DFT results

orthorhombic PtTh in Cmcm | MACE-MPA-0 (machine-learned potential) | Voigt–Reuss–Hill shear modulus 21.60 GPa | E_Hill 60.97 GPa | ν_VRH 0.412 | polycrystalline longitudinal elastic wave velocity v_l 3.157 km s⁻¹ | speed of sound (shear waves, polycrystal) 1.224 km s⁻¹ | Θ_D (elastic) 142.1 K
BaCaHf2O6 in Fm-3m | PBEsol+U | Voigt–Reuss–Hill shear modulus 101.6 GPa | E_Hill 254.5 GPa | c11 358.7 GPa | c12 77.72 GPa | c44 81.58 GPa
monoclinic Cu3La2O6Y in C2/m | MACE-MPA-0+D3(BJ) (machine-learned potential) | Voigt–Reuss–Hill shear modulus 32.53 GPa | E_Hill 88.80 GPa | ν_VRH 0.365 | polycrystalline longitudinal elastic wave velocity v_l 5.387 km s⁻¹ | speed of sound (shear waves, polycrystal) 2.484 km s⁻¹ | Θ_D (elastic) 323.1 K
monoclinic CN5Ti6 in C2/m | PET-OMAD-S (machine-learned potential) | Voigt–Reuss–Hill shear modulus 178.9 GPa | E_Hill 443.2 GPa | ν_VRH 0.239 | polycrystalline longitudinal elastic wave velocity v_l 9.780 km s⁻¹ | speed of sound (shear waves, polycrystal) 5.728 km s⁻¹ | Θ_D (elastic) 896.8 K
trigonal Al4SSeTe2 in P3m1, fixed Ga4Te2SeS cell | PBE+D3(BJ) | Voigt–Reuss–Hill shear modulus 19.40 GPa | E_Hill 48.65 GPa | c11 80.33 GPa | c12 22.90 GPa | c13 16.51 GPa
cubic Ca3SSr in Pm-3m | DFT (PBE) | Voigt–Reuss–Hill shear modulus 15.06 GPa | E_Hill 37.75 GPa | c11 42.35 GPa | c12 17.07 GPa | c44 16.94 GPa
YScGa2N4 in I-4 | PET-OMat-S+D3(BJ) (machine-learned potential) | Voigt–Reuss–Hill shear modulus 43.26 GPa | E_Hill 117.8 GPa | c11 199.2 GPa | c12 116.5 GPa | c13 127.6 GPa | c33 147.6 GPa
orthorhombic ordered AlSb0.75As0.25 in Amm2 | PET-OMAD-S (machine-learned potential) | Voigt–Reuss–Hill shear modulus 30.07 GPa | E_Hill 75.93 GPa
rhombohedral AsBiSe2Te in R3m | PET-MAD-S 1.6+D3(BJ) (machine-learned potential) | Voigt–Reuss–Hill shear modulus 20.54 GPa | E_Hill 51.81 GPa | c11 77.24 GPa | c12 23.51 GPa | c13 23.18 GPa | c33 43.36 GPa
tetragonal MoO6Te in P4/mmm | PET-OMAD-S (machine-learned potential) | Voigt–Reuss–Hill shear modulus 109.1 GPa | E_Hill 266.9 GPa | c11 500.9 GPa | c12 1.07 GPa | c13 -6.74 GPa | c33 470.3 GPa
rhombohedral CdHgSTe in R3m | MACE-MPA-0 (machine-learned potential) | Voigt–Reuss–Hill shear modulus 13.29 GPa | E_Hill 35.80 GPa | c11 59.40 GPa | c12 28.57 GPa | c13 26.52 GPa | c33 69.03 GPa
fcc titanium | PET-OMat-S (machine-learned potential) | Voigt–Reuss–Hill shear modulus 34.30 GPa | E_Hill 90.75 GPa | c11 116.1 GPa | c12 70.15 GPa | c44 44.89 GPa [experimental value: Ti (hcp): Young's modulus 116 GPa (average); Ti (α (hcp), P63/mmc): shear modulus 45.6 GPa (293 K)]
orthorhombic FeNiPt in Imm2 | EAM (force field) | Voigt–Reuss–Hill shear modulus 48.59 GPa | E_Hill 134.5 GPa | ν_VRH 0.384 | polycrystalline longitudinal elastic wave velocity v_l 4.232 km s⁻¹ | speed of sound (shear waves, polycrystal) 1.839 km s⁻¹ | Θ_D (elastic) 270.7 K
GeSi4C4Sn in P3m1 | MACE-MPA-0 (machine-learned potential) (remark: doubtful: it relaxed to a cell whose proportions differ from the given one's by over 8%) | Voigt–Reuss–Hill shear modulus 53.49 GPa | E_Hill 141.0 GPa | c11 236.3 GPa | c12 78.42 GPa | c13 97.26 GPa | c33 159.4 GPa
monoclinic calcium orthogermanate in P2_1/c | rigid-ion Morse (force field) | Voigt–Reuss–Hill shear modulus 31.95 GPa | E_Hill 82.97 GPa | ν_VRH 0.298 | polycrystalline longitudinal elastic wave velocity v_l 5.592 km s⁻¹ | speed of sound (shear waves, polycrystal) 2.997 km s⁻¹ | Θ_D (elastic) 409.0 K
YPtSb in F-43m | DFT-LDA | Voigt–Reuss–Hill shear modulus 55.48 GPa | E_Hill 143.8 GPa | c11 189.1 GPa | c12 81.38 GPa | c44 56.60 GPa